Computed values

## CuGa2AsTe2 (I-4m2), (001) surface
r²SCAN+rVV10 results
remark: may be polar
γ_surf: 1.15 J m⁻²

## Al2Te4Zn (No. 82)
r²SCAN results
ΔEf: -0.58 eV atom⁻¹